Computed values

Task: estimate the PBEsol result for Ca2NBr (space group R3m).
Answer: electron band mass 0.82 m_e